{"compound": "Al5As3S3", "space_group": "#33", "method": "an optimally tuned hybrid (PBE-based, with a spin-orbit correction)", "calculated excess of the least direct gap over the band gap, by the optimally tuned hybrid [eV]": 0.00}